Simulation summary

[ωB97M-V/SMD//B3LYP-D4] the first intermediate in the aqueous cleavage of the Si-N bond of Si(OH)3-N(SiH3)2 (a cluster model of silicon nitride) by H2O2 (keeping its O-O bond), 3 further explicit waters, etchant at 1 mol/L, associative path; at this point: adduct: Si–N(leaving group) Wiberg bond index = 0.66, IAO net charge q(Si) of the central atom = 1.82 e, leaving N atom charge (IAO) = -1.34 e
[ωB97M-V/SMD//B3LYP-D4] first intermediate formed when aqueous NH₃ cleaves the Si-N bond of the silicon nitride model cluster Si(NHSiH₃)₃-NH₂, 3 further explicit waters, etchant at 1 mol/L, associative path; at this point: adduct: Si–N(leaving group) Wiberg bond index = 0.69, IAO net charge q(Si) of the central atom = 1.68 e, leaving N atom charge (IAO) = -0.99 e, Wiberg bond order (WBO) of the new silicon–oxygen bond = 0.45
[ωB97M-V/SMD//B3LYP-D4] first transition state for Si-N bond cleavage in the silicon nitride cluster model SiF₃-N(SiH₃)₂ by H₃PO₄ in water, 1 further explicit water, etchant at 1 mol/L, associative path; at this point: Si-O forms: Si–N(leaving group) Wiberg bond index = 0.81, IAO net charge q(Si) of the central atom = 2.02 e, leaving N atom charge (IAO) = -1.35 e, Wiberg bond index (WBI) for the incipient Si–O bond = 0.17
[ωB97M-V/SMD//B3LYP-D4] the second intermediate in the aqueous cleavage of the Si-N bond of Si(OH)3-NHSi(OH)3 (a cluster model of silicon nitride) by HO2⁻ (keeping its O-O bond), 3 further explicit waters, etchant at 1 mol/L, associative path; at this point: adduct: Si–N(leaving group) Wiberg bond index = 0.41, IAO net charge q(Si) of the central atom = 1.84 e, leaving N atom charge (IAO) = -0.97 e
[ωB97M-V/SMD//B3LYP-D4] the third transition state in the aqueous cleavage of the Si-N bond of Si(NH2)2(OH)-NHSiH3 (a cluster model of silicon nitride) by H3PO4, 4 further explicit waters, etchant at 1 mol/L, associative path; at this point: Si-O forms: Si–N(leaving group) Wiberg bond index = 0.72, IAO net charge q(Si) of the central atom = 1.78 e, leaving N atom charge (IAO) = -1.20 e, Wiberg bond index (WBI) for the incipient Si–O bond = 0.15
[ωB97M-V/SMD//B3LYP-D4] transition state 4 for HF₂⁻-mediated Si-N bond scission in Si(NH₂)₂(OH)-NHSiH₃, a cluster model of SiN_x, in aqueous solution, 2 further explicit waters, etchant at 1 mol/L, associative path; at this point: Si-N breaks and H transfer: Si–N(leaving group) Wiberg bond index = 0.03, IAO net charge q(Si) of the central atom = 1.90 e, leaving N atom charge (IAO) = -1.05 e
[ωB97M-V/SMD//B3LYP-D4] third intermediate along the aqueous, H₃PO₄-aided hydrolysis pathway of silicon nitride, modeled as Si-N bond cleavage in the SiF₃-NHSi(NH₂)₃ cluster, 3 further explicit waters, etchant at 1 mol/L, associative path; at this point: adduct: Si–N(leaving group) Wiberg bond index = 0.45, IAO net charge q(Si) of the central atom = 2.01 e, leaving N atom charge (IAO) = -0.97 e, Wiberg bond order (WBO) of the new silicon–oxygen bond = 0.72
[ωB97M-V/SMD//B3LYP-D4] IM2 in H2O-driven scission of the Si–N bond of the silicon nitride model cluster Si(NH₂)₂(OH)–NHSiH₃ in water, 4 further explicit waters, in pure water, associative path; at this point: adduct: Si–N(leaving group) Wiberg bond index = 0.74, IAO net charge q(Si) of the central atom = 1.77 e, leaving N atom charge (IAO) = -1.19 e
[ωB97M-V/SMD//B3LYP-D4] TS1 of aqueous Si-N scission by HF₂⁻ (silicon nitride modeled as the cluster Si(NH₂)₂(OH)-NHSiH₃), 1 further explicit water, etchant at 1 mol/L, associative path; at this point: Si-F forms: Si–N(leaving group) Wiberg bond index = 0.75, IAO net charge q(Si) of the central atom = 1.81 e, leaving N atom charge (IAO) = -1.20 e, Wiberg bond index (WBI) for the incipient Si–F bond = 0.15